Simulation summary

With DFT (PBEsol), we obtain for a Ti substitutional on W in Ta3W (space group #123) (1/8 substitution) a ΔE_sub of 0.25 eV.
Calculations on Zn substituting for Cu in La2Cu2O5 (space group Pbam) (1 in 8) with optB88-vdW (remark: doubtful: it includes the strain energy of another functional's geometry) yield a ΔE_sub of -1.12 eV.
Calculations on a Se substitutional on Br in Rb2PdI2Br4 (space group #139) (1/16 substitution) with MS1 (remark: doubtful: it includes the strain energy of another functional's geometry) yield a ΔE_sub of 1.24 eV.
With HSE06 hybrid DFT, we obtain for a Se substitutional on P in PdP3 (space group #204) (1/24 substitution) (remark: doubtful: it includes the strain energy of another functional's geometry) a ΔE_sub of 0.84 eV.